orthorhombic PbZn2CdSSe3 (Pmm2, no. 25) / AM05 (remark: doubtful: it includes the strain energy of another functional's geometry) / formation energy referenced to the Pmm2 phases of PbCd3SSe3 and PbZn3SSe3: 10.76 meV/atom